Compound & Space group & System & Functional & Solution energy of Cd [eV] & Enthalpy of solution of Cd at saturation [eV] & ΔV per Cd atom [Å³] \\
\hline
FeSi2 & P4/mmm & dilute Cd solute & r²SCAN & 1.69 & 1.69 & 8.7 \\